{"compound": "Ca2Pt3AlGe4", "space_group": "P-4m2", "system": "neutral vacancy on the platinum sublattice (VPt) (4-fold site), 30-atom supercell, referenced to the pure elements", "method": "PBEsol", "energy of formation [eV]": 2.03}